{"formula": "Sb8Se6Te5S", "case": "2D slab", "xc": "DFT-HSE06", "remark": "doubtful: it includes the strain energy of another functional's geometry", "alloy formation energy referenced to the corresponding Sb4Se3Te3 and Sb4Se3S3 sheets [meV/atom]": 2.170}
{"formula": "InGa2P3", "sg": "I-4m2, no. 119", "case": "germanium on the gallium site (Ge_Ga), 1 in 10", "xc": "DFT-PBE", "remark": "doubtful: it includes the strain energy of another functional's geometry", "ΔE_sub [eV]": 1.57}
{"formula": "CoPt2NiSi4", "sg": "Pm, no. 6", "xc": "DFT-r2SCAN", "a [angstrom]": 5.334, "lattice parameter b [angstrom]": 3.402, "c [angstrom]": 5.865}
{"formula": "fluorite-type NiSi2", "case": "iron on the nickel site (Fe_Ni), 1 in 8", "xc": "DFT-PBEsol", "a [angstrom]": 5.362, "mean dopant–neighbour distance over the 8 closest atoms [angstrom]": 2.279, "change in average atomic volume [%]": -1.561}
{"formula": "Ta2Si", "sg": "I4/mcm, no. 140", "case": "neutral interstitial hydrogen (H_i), 24-atom cell, Ta-rich", "xc": "DFT-PBEsol", "E_f [eV]": -0.10}
{"formula": "BaNCSCl", "sg": "P21/m, no. 11", "case": "(010) slab, 11.4 Å film", "xc": "optB86b-vdW", "remark": "doubtful: it includes the strain energy of another functional's geometry", "surface energy σ [J/m2]": 0.44}
{"formula": "α-WO3", "sg": "P4/ncc, no. 130", "case": "(100) slab, 5.3 Å film", "experiment": "WO3 (P21/c): band gap 2.7 eV (n-type)", "xc": "DFT-PBE", "computed electronic band gap [eV]": 2.51}
{"formula": "HfZr3Si4Se2S2", "sg": "I4mm, no. 107", "xc": "DFT-r2SCAN", "computed electronic band gap [eV]": 0.00}